Calculations on the (001) surface of Ga₂In₂IrSr [Pmma, #51] (film 7.3 angstroms in thickness) with r²SCAN yield a work function of 3.15 eV.
Calculations on the (101) surface of Au₄Ni [I4/m, #87] (film 10.0 angstroms in thickness) with TASK yield a work function of 4.75 eV.
Calculations on the (001) surface of CoNbSi [P4/nmm, #129] (film 18.5 angstroms in thickness) with r²SCAN yield a work function of 3.29 eV.
Calculations on the (010) surface of Ni3Te2Se4 [C2/m] (7.3 Å film) with r²SCAN yield a work function of 5.12 eV.
Calculations on the (110) surface of ScZrN2 [P4/mmm] (4.5 Å film) with LDA yield a work function of 2.53 eV.
With GGA-PBEsol, we obtain for the (101̄0) surface of Al₅Si [P6̄2m, #189] (film 4.2 angstroms in thickness) a work function of 4.13 eV.
Calculations on the (100) surface of InSrN [P4/nmm, #129] (film 9.6 angstroms in thickness) with vdW-DF2 yield a work function of 2.87 eV.
Calculations on the (001) surface of Ir2O2F3 [C2/c] (10.8 Å film) with HSE yield a work function of 6.16 eV.
With r²SCAN, we obtain for the (101) surface of Fe₂PrSi₂ [I4/mmm, #139] (film 3.6 angstroms in thickness) a work function of 4.79 eV.
With r²SCAN-L, we obtain for the (010) surface of dicopper tin trisulfide [Imm2, #44] (film 17.1 angstroms in thickness) a work function of 4.76 eV.
Calculations on the (110) surface of C54-titanium disilicide (film 8.2 angstroms in thickness) with r²SCAN yield a work function of 3.99 eV. In experiments on TiSi2 (Fddd), the work function is 4 eV.
With HSE, we obtain for the (110) surface of YLa₄Se₅ [I4/mmm, #139] (film 6.0 angstroms in thickness) a work function of 2.66 eV.
With HSE, we obtain for the (100) surface of Ni₄Pt₂Co [C2/m, #12] (film 8.4 angstroms in thickness) (remark: doubtful) a work function of 4.39 eV.
Calculations on the (110) surface of Au₂PtLa₈ [C2/m, #12] (film 15.0 angstroms in thickness) with HSE yield a work function of 2.73 eV.
Calculations on the (110) surface of Sc3NiZn2 [P4/mmm] (6.8 Å film) with LDA yield a work function of 3.33 eV.
With r²SCAN+SOC, we obtain for the (0001) surface of Zn₃Cu₂Rh₂ [R3̄m, #166] (film 18.1 angstroms in thickness) a work function of 4.60 eV.
Calculations on a slab cut parallel to the (010) plane of Ga₂PtCa (≈10 Å thick, Ca → Sr substitution at the outermost Ca sites) with PBEsol+SOC yield a work function of 2.36 eV.
With r²SCAN, we obtain for Br incorporated on the Se sublattice (BrSe) (next to 3 Bi) in a sheet of Ge₂Bi₂Se₅ (20% Br-doped) (remark: doubtful) a work function of 4.32 eV.
Calculations on the (112̄0) surface of Sc₂YS₃ [P3̄m1, #164] (film 5.6 angstroms in thickness) with GGA-PBEsol yield a work function of 2.81 eV.
Calculations on a (10-10) film of Ca6PdBi2 (about 7 Å thick (on the ordered crystal's own axes), with Y for the outermost Ca) with r²SCAN yield a work function of 3.18 eV.
Calculations on the (101̄1) surface of Al₄Ag₃ [R3̄m, #166] (film 7.6 angstroms in thickness) with r²SCAN yield a work function of 4.30 eV.
With HSE, we obtain for a slab cut parallel to the (101̄0) plane of Ga₃Zn₆Sr₂ (thickness: approx. 13 Å, indexing: ordered cell, substitution: Al for outermost Ga) a work function of 3.36 eV.
Calculations on a (11-20) film of BaAuGe (about 9 Å thick (on the ordered crystal's own axes), with Sr for the outermost Ba) with r²SCAN yield a work function of 3.55 eV.
With r²SCAN, we obtain for a slab cut parallel to the (100) plane of PdRhBaSb₂ (thickness t ≈ 9 Å (ordered-cell indices)) a work function of 3.85 eV.